DFT results

Compound	System	Theory	Remark	Result
bare NiAl(110)	surface Al atom (bonded to 6 Ni and 4 Al, and to O of the adsorbate; 0.1 Å above the adsorbate-free surface's top heavy atom; one of 2 alike) beside intact adsorbed CF3COOH, coverage 1.08 per nm²	r2SCAN ΔSCF on r2SCAN+rVV10 geometries	its lab check passed, but had no case like this; its calibration, in a metal, may not carry over	core-level Al 2p3/2 binding energy (from the Fermi level, calibrated to one measured line) 72.68 eV
gaseous Ir(NH3)	name: ammineiridium	PBE0-D3(BJ)//ωB97X-D3(BJ)	not checked against measurements	vertical ionization energy 6.76 eV; adiabatic ionization energy 6.79 eV; adiabatic electron affinity (the anion is in loosely held pieces) 0.79 eV; anion vertical detachment energy (the anion is in loosely held pieces) 1.66 eV
OH-terminated α-cristobalite SiO$_2$(101) (single silanols, 4.9 nm⁻²)	ordered monolayer of the silanetriol C6H8O3Si (O-H* + R-Si(OH)3 → O-Si(OH)2R* + H2O, R = phenyl)	BEEF-vdW on rev-vdW-DF2 geometries	this kind of calculation missed its lab check; the silanes aren't cross-linked; at one density or more, includes a rearrangement of the surface	packing density with the lowest energy per molecule (out of 2.45 and 4.9) 2.45 molecules/nm²
CoCl2(10-14)	reaction Co* + 2 Cl* + H(Me2amd)(g) → Co vacancy + CoCl(Me2amd)(g) + HCl(g) (Me2amd = N,N'-dimethylacetamidinate) at a top Co atom (originally bonded to 5 Cl), 1.49 nm² cell	HSE06-D3(BJ)//r2SCAN+rVV10	r2SCAN+rVV10 missed its lab check on which materials etch	overall reaction energy per atom removed 3.14 eV